compound	system	functional	length of the shortest silicon–oxygen bond [angstrom]	largest bonded Si–O distance [angstrom]	d(Si–Cl) [angstrom]
(101) face of alpha-cristobalite (SiO₂) bearing 4.9 chlorine atoms per square nanometer	surface Si atom (bonded to 3 O and Cl; 1.9 Å below the surface's top heavy atom; one of 4 alike)	r2SCAN+rVV10	1.61	1.62	2.02